GGA-PBEsol run on Co4NbTa [P-6m2], +2% equibiaxial strain in (0001) finished: volume per atom = 12 Å³/atom
revPBE run on NiIr2Fe [P4/mmm] (remark: not the ground state) finished: magnetic moment = 0.9 Bohr magnetons per atom